First-principles data

r2SCAN run on GeSi7C8 (P3m1) finished: frequency of the lowest Γ-point optical mode (negative values denote imaginary frequencies) = 99.98 cm⁻¹, mean electronic dielectric constant ε∞ = 6.731, isotropically averaged refractive index n(λ → ∞) = 2.594, double refraction (ne − no) = 0.054
PET-OMat-S (machine-learned potential) run on Mn3Zn2Tl (P4/mmm) finished: frequency of the lowest Γ-point optical mode (negative values denote imaginary frequencies) = 56.52 cm⁻¹
SevenNet-l3i5 (machine-learned potential) run on ZnSiO3 (R32) finished: frequency of the lowest Γ-point optical mode (negative values denote imaginary frequencies) = 70.89 cm⁻¹
WC run on Mg3O2S (P-3m1) finished: frequency of the lowest Γ-point optical mode (negative values denote imaginary frequencies) = 177.6 cm⁻¹
EAM (force field) run on hcp Re finished: frequency of the lowest Γ-point optical mode (negative values denote imaginary frequencies) = 126.9 cm⁻¹
r2SCAN run on YCoGa5 (P4/mmm), at 6 GPa finished: frequency of the lowest Γ-point optical mode (negative values denote imaginary frequencies) = 93.92 cm⁻¹
MACE-MPA-0 (machine-learned potential) run on Na2NiO2 (I4/mmm) (remark: doubtful: it relaxed to a cell whose proportions differ from the given one's by over 8%) finished: frequency of the lowest Γ-point optical mode (negative values denote imaginary frequencies) = 117.4 cm⁻¹
PBE run on FePd (P63/mmc) finished: frequency of the lowest Γ-point optical mode (negative values denote imaginary frequencies) = 66.50 cm⁻¹
GFN1-xTB (tight binding) run on NbW2MoSe8 (P-6m2) finished: frequency of the lowest Γ-point optical mode (negative values denote imaginary frequencies) = 11.63 cm⁻¹
PBE run on ScH2Cl (P6/mmm) finished: frequency of the lowest Γ-point optical mode (negative values denote imaginary frequencies) = 70.21 cm⁻¹
PET-OMAD-S (machine-learned potential) run on HfNbTi2Si4 (Pmmm) finished: frequency of the lowest Γ-point optical mode (negative values denote imaginary frequencies) = -54.26 cm⁻¹
optB88-vdW run on ZrHfN2 (P4/mmm) finished: frequency of the lowest Γ-point optical mode (negative values denote imaginary frequencies) = 165.3 cm⁻¹
CHGNet 0.3.0 (machine-learned potential) run on SrAl2TiO6 (P4/mmm) finished: frequency of the lowest Γ-point optical mode (negative values denote imaginary frequencies) = -422.4 cm⁻¹
SevenNet-l3i5 (machine-learned potential) run on MnCoPd3Cu3 (Pmm2) finished: frequency of the lowest Γ-point optical mode (negative values denote imaginary frequencies) = 79.81 cm⁻¹
r2SCAN run on B2 RuSi, [001], [110] shear strain component = +3.6% finished: frequency of the lowest Γ-point optical mode (negative values denote imaginary frequencies) = 192.1 cm⁻¹
SCAN run on cubic SrTiO3 finished: frequency of the lowest Γ-point optical mode (negative values denote imaginary frequencies) = 122.5 cm⁻¹
PET-OMat-S (machine-learned potential) run on hexagonal HfB2, uniaxial ε_[0001] = +3%, ε⊥ = 0 finished: frequency of the lowest Γ-point optical mode (negative values denote imaginary frequencies) = 410.9 cm⁻¹
PBEsol run on TiNbRu2 (P4/mmm), -2.25% [110] uniaxial strain finished: frequency of the lowest Γ-point optical mode (negative values denote imaginary frequencies) = 136.9 cm⁻¹
PBE run on rock salt PbTe (Fm-3m), -0.75% [111] uniaxial strain finished: frequency of the lowest Γ-point optical mode (negative values denote imaginary frequencies) = 24.51 cm⁻¹
rVV10 run on SiS2-type BeCl2, biaxially strained by +1% in the (100) plane finished: frequency of the lowest Γ-point optical mode (negative values denote imaginary frequencies) = 79.09 cm⁻¹
PET-MAD-S 1.6 (machine-learned potential) run on NiCu2 (I4/mmm), biaxially strained by +1.6% in the (001) plane finished: frequency of the lowest Γ-point optical mode (negative values denote imaginary frequencies) = 165.7 cm⁻¹
MACE-MPA-0 (machine-learned potential) run on GaAl3As3Sb (Pmm2) finished: frequency of the lowest Γ-point optical mode (negative values denote imaginary frequencies) = 63.99 cm⁻¹
rev-vdW-DF2 run on LiInO2 (P4/mmm), at 5 GPa finished: frequency of the lowest Γ-point optical mode (negative values denote imaginary frequencies) = -396.5 cm⁻¹
LDA run on GaAl4As5 (Imm2), uniaxial ε_[001] = +1%, ε⊥ = 0 finished: frequency of the lowest Γ-point optical mode (negative values denote imaginary frequencies) = 67.86 cm⁻¹, mean electronic dielectric constant ε∞ = 10.28, isotropically averaged refractive index n(λ → ∞) = 3.205
PET-OMat-S (machine-learned potential) run on CuAu-I ordered GaInAs2 (P-4m2), biaxially strained by -0.5% in the (001) plane finished: frequency of the lowest Γ-point optical mode (negative values denote imaginary frequencies) = 51.99 cm⁻¹
PET-MAD-S 1.6+D3(BJ) (machine-learned potential) run on BiSbSeTe2 (Cm) finished: frequency of the lowest Γ-point optical mode (negative values denote imaginary frequencies) = 33.80 cm⁻¹
r2SCAN run on hexagonal GaN, under biaxial strain of +2% in the (0001) plane, other dimensions fixed finished: frequency of the lowest Γ-point optical mode (negative values denote imaginary frequencies) = 144.3 cm⁻¹
r2SCAN+D3(BJ) run on LiAsI4 (C2/m) finished: frequency of the lowest Γ-point optical mode (negative values denote imaginary frequencies) = -37.96 cm⁻¹
PBE run on Al2PSb (R3m), [1-100], [11-20] shear strain component = +1.2% finished: frequency of the lowest Γ-point optical mode (negative values denote imaginary frequencies) = 73.60 cm⁻¹
AM05 run on VCoSi (F-43m), uniaxial ε_[001] = +3%, ε⊥ = 0 finished: frequency of the lowest Γ-point optical mode (negative values denote imaginary frequencies) = 288.9 cm⁻¹
CHGNet 0.3.0 (machine-learned potential) run on AlB2 (P6/mmm) finished: frequency of the lowest Γ-point optical mode (negative values denote imaginary frequencies) = 43.60 cm⁻¹
PBEsol run on CaMg5SnGeO2 (Amm2) finished: frequency of the lowest Γ-point optical mode (negative values denote imaginary frequencies) = 69.22 cm⁻¹